rhombohedral Bi2Li4Sr in R-3m by r2SCAN meta-GGA => formation enthalpy -0.81 eV atom⁻¹
monoclinic ordered Bi2Mo0.5W0.5O6 in C2 by optB88-vdW (remark: doubtful: it includes the strain energy of another functional's geometry) => formation enthalpy -1.93 eV atom⁻¹